First-principles data

the reaction CH3CH2I* → CH2CH2I* + H* on Mo(110) precovered with 5.3 I per nm², 1.12 nm² cell / harmonic transition-state theory on r2SCAN+rVV10//rev-vdW-DF2 (remark: the same calculation in rev-vdW-DF2 missed its lab check on clean surfaces' barriers; the barrier may be too high, as the path starts above the reactants' lowest state; the saddle is mainly another motion than the bond's breaking; further bonds break past the saddle) / log10 k_fwd (s⁻¹) at 200 °C 6.2 / log10 k_fwd (s⁻¹) at 300 °C 7.3 / log10 k_fwd (s⁻¹) at 400 °C 8.1
surface reaction Rh(CH3)(PF3)2(ads) + H(ads) → Rh(PF3)2(ads) + CH4(ads) on Rh(100) / harmonic transition-state theory on RPBE//rev-vdW-DF2 (remark: a bond is so stretched that an adsorbate may be little more than its pieces; the barrier may be far too high, as the path may not begin at the reactant's lowest pose) / log10 of the forward rate constant in site⁻¹ s⁻¹ at 200 °C and unit coverages 7.4 / log10 of the forward rate constant in site⁻¹ s⁻¹ at 300 °C and unit coverages 8.4 / log10 of the forward rate constant in site⁻¹ s⁻¹ at 400 °C and unit coverages 9.2
decomposition of adsorbed CHOH to adsorbed CH and adsorbed OH on the Ir(100) surface / harmonic transition-state theory on RPBE//rev-vdW-DF2 / log10 k_fwd (s⁻¹) at 200 °C 5.9 / log10 k_fwd (s⁻¹) at 300 °C 7.0 / log10 k_fwd (s⁻¹) at 400 °C 7.8 / base-10 logarithm of the per-site reverse rate constant in s⁻¹ at 300 °C and unit coverages 0.8